{"compound": "Cs4Ag2PBi", "space_group": "Amm2", "system": "neutral Ag antisite on the Bi site, 32-atom supercell, referenced to the pure elements", "method": "SCAN+rVV10", "remark": "doubtful: it includes the strain energy of another functional's geometry", "defect formation energy [eV]": 2.61}
{"compound": "CrCo2Zn2 intermetallic", "space_group": "I4/mmm", "system": "neutral Cr antisite on the Zn site, 25-atom supercell, referenced to the pure elements", "method": "vdW-DF-cx", "remark": "doubtful: it includes the strain energy of another functional's geometry", "defect formation energy [eV]": 1.17}
{"compound": "zirconium titanium vanadium carbide Zr2Ti2VC5", "space_group": "R-3m", "system": "neutral vanadium antisite on the Ti site, 40-atom supercell, referenced to the pure elements", "method": "MACE-MPA-0 (machine-learned potential)", "defect formation energy [eV]": 0.94}
{"compound": "V3W intermetallic", "space_group": "Fm-3m", "system": "neutral vanadium antisite on the W site, supercell size: 32 atoms, chemical potential limit: W-rich", "method": "DFT (LDA)", "remark": "doubtful: it includes the strain energy of another functional's geometry", "defect formation energy [eV]": 0.40}
{"compound": "Ge2Si3C2", "space_group": "Cm", "system": "neutral vacant C site (site 2 of 4), 42-atom supercell, referenced to the pure elements", "method": "rMS-RPBEl", "remark": "doubtful: it includes the strain energy of another functional's geometry", "defect formation energy [eV]": -0.48}
{"compound": "Sr2Mg6Zn3", "space_group": "P31m", "system": "neutral Mg vacancy (8-fold site), 33-atom cell, from the pure elements", "method": "DFT-PBEsol", "defect formation energy [eV]": 0.72}
{"compound": "σ-nickel pyrophosphate", "space_group": "P21/c", "system": "neutral vacant P site, 44-atom supercell, referenced to the pure elements", "method": "DFT (r2SCAN)", "remark": "not the ground state", "defect formation energy [eV]": 13.45}
{"compound": "Lu2GeSiO7", "space_group": "Cm", "system": "neutral O vacancy (site 3 of 5), 33-atom cell, from the pure elements", "method": "BEEF-vdW", "remark": "doubtful: it includes the strain energy of another functional's geometry", "defect formation energy [eV]": 3.92}
{"compound": "Ba9SrCa2 intermetallic", "space_group": "P4/mmm", "system": "neutral O in an interstitial position, 24-atom supercell, referenced to the pure elements", "method": "MACE-MPA-0 (machine-learned potential)", "defect formation energy [eV]": -5.06}
{"compound": "Ag3Cu", "space_group": "P4/nmm", "system": "neutral Ag vacancy (site 2 of 3), 32-atom cell, Cu-rich", "method": "DFT (LDA)", "remark": "doubtful: it includes the strain energy of another functional's geometry", "defect formation energy [eV]": 1.63}
{"compound": "Ga3As2Sb", "space_group": "R3", "system": "neutral Ga vacancy (site 4 of 4), 24-atom cell, from the pure elements", "method": "mBEEF", "remark": "doubtful: it includes the strain energy of another functional's geometry", "defect formation energy [eV]": 3.23}
{"compound": "Ca3Pd2As4", "space_group": "C2/m", "system": "neutral Ca-on-Pd antisite, 36-atom cell, from the pure elements", "method": "hybrid DFT (HSE06)", "remark": "doubtful: it includes the strain energy of another functional's geometry", "defect formation energy [eV]": 1.00}